Q: What does DFT (r2SCAN) give for HfSc<sub>3</sub>N<sub>4</sub> (Cmmm, orthorhombic)?
A: The square root of the Fermi-surface average of v_F² is 9.02 10⁵ m/s, the ω<sub>p</sub>,a is 5.29 eV, the plasma frequency along the b axis is 5.08 eV and the c-axis plasma frequency is 5.33 eV.

Q: What does a sum over the Fermi surface (r²SCAN on LDA's structure, without spin-orbit coupling) give for BiNbTi<sub>2</sub> (P4<sub>2</sub>/mmc, tetragonal)?
A: The square root of the Fermi-surface average of v_F² is 2.37 10⁵ m/s, the ρ<sub>0λ</sub> is 10.4 10⁻¹⁶ Ω m², the (ρλ)_min (best transport axis) is 10.1 10⁻¹⁶ Ω m², the resistivity times electron mean free path along the axis where the product is largest is 10.9 10⁻¹⁶ Ω m² and the current spin polarisation (positive for majority spin) is 0.00 %.

Task: estimate the DFT (r2SCAN) result for NaSn2As2 (R-3m).
Answer: square root of the Fermi-surface average of v_F² 4.72 10⁵ m/s, ω<sub>p</sub>,a 2.99 eV, plasma frequency along the b axis 2.99 eV, c-axis plasma frequency 1.93 eV and average in-plane plasma frequency (r2SCAN) 2.99 eV

Task: estimate the DFT (r2SCAN) result for GaNi<sub>3</sub>Sc<sub>4</sub> (Im-3m, cubic).
Answer: square root of the Fermi-surface average of v_F² 4.83 10⁵ m/s, ω<sub>p</sub>,a 4.80 eV, plasma frequency along the b axis 4.80 eV and c-axis plasma frequency 4.80 eV

Task: estimate the DFT (r2SCAN) result for InSc<sub>2</sub>N (P6<sub>3</sub>/mmc, hexagonal).
Answer: square root of the Fermi-surface average of v_F² 4.63 10⁵ m/s, ω<sub>p</sub>,a 5.01 eV, plasma frequency along the b axis 5.01 eV and c-axis plasma frequency 1.88 eV